Computed values

According to vdW-DF, a neutral germanium-on-palladium antisite in RhPdSrGe2 in I-4m2 (supercell size: 25 atoms) has a N(E) within ~0.4 eV of E_F of 0.539 states/eV per atom. At the HISS level, a neutral platinum vacancy defect in Pd3Pt3GeSi2 in P3 (supercell size: 27 atoms) shows a N(E) within ~0.4 eV of E_F of 0.170 states/eV per atom. According to OFR2, Pt2Rh in I4_1/amd has a N(E) within ~0.4 eV of E_F of 1.591 states/eV per atom. According to DFT-LDA, a neutral selenium vacancy defect (site 1 of 4) in Ti5RbSe8 in C2/m (supercell size: 28 atoms) has a N(E) within ~0.4 eV of E_F of 0.820 states/eV per atom. According to vdW-DF3-opt2, Sc4Sb3S in Cmmm has a N(E) within ~0.4 eV of E_F of 0.375 states/eV per atom. At the GGA-PBEsol level, a neutral tungsten-on-rhodium antisite in Co2RhW in Amm2 (supercell size: 32 atoms) shows a N(E) within ~0.4 eV of E_F of 0.854 states/eV per atom, a spin polarization around the Fermi energy of -2.12 %, a cell spin magnetic moment of 4.322 μ_B and a highest spin magnetic moment among all atomic sites of 0.422 μ_B. At the HSE level, a substitutional chlorine impurity at the sulfur site (next to 1 Ca and 3 Mo) in Mo6CaS8 in R-3 (1/16 substitution) shows a N(E) within ~0.4 eV of E_F of 0.371 states/eV per atom. At the SCAN level, a neutral aluminum-on-manganese antisite in Al2Ir2Mn2VTa in P-4m2 (supercell size: 32 atoms) shows a N(E) within ~0.4 eV of E_F of 0.489 states/eV per atom. At the HSE level, a neutral uranium vacancy defect in USeTe in Pnma (supercell size: 24 atoms) shows a N(E) within ~0.4 eV of E_F of 0.314 states/eV per atom, a spin polarization around the Fermi energy of 5.67 %, a cell spin magnetic moment of 12.45 μ_B and a highest spin magnetic moment among all atomic sites of 1.915 μ_B. At the TASK level, a neutral gold vacancy defect in AuIr2Ta2 in P4/mbm (supercell size: 30 atoms) shows a N(E) within ~0.4 eV of E_F of 0.503 states/eV per atom. At the r²SCAN-L level, a neutral hafnium-on-silver antisite in Sn3AgHf5 in P6_3/mcm (supercell size: 36 atoms) shows a N(E) within ~0.4 eV of E_F of 0.709 states/eV per atom. According to r²SCAN+SOC, Ba4PdZn3 in Pmm2 has a N(E) within ~0.4 eV of E_F of 0.827 states/eV per atom. At the r²SCAN level, Sn7GaAg2Au2 in P1 (dopant pair: middle) shows a N(E) within ~0.4 eV of E_F of 0.400 states/eV per atom and a pair interaction energy E_int (negative values indicate attraction) of -0.054 eV. According to HSEsol, a substitutional cadmium impurity at the silver site in SnAgAu2 in P4/mmm (1/8 substitution) has a N(E) within ~0.4 eV of E_F of 0.250 states/eV per atom. At the optB88-vdW level, a neutral hafnium vacancy defect (site 1 of 2) in Nb2ZrHf3N6 in P-6m2 (supercell size: 48 atoms) shows a N(E) within ~0.4 eV of E_F of 0.276 states/eV per atom. At the HLE17 level, a substitutional nickel impurity at the vanadium site in VTi2CN2 in I4/mmm (1/5 substitution) shows a N(E) within ~0.4 eV of E_F of 0.461 states/eV per atom.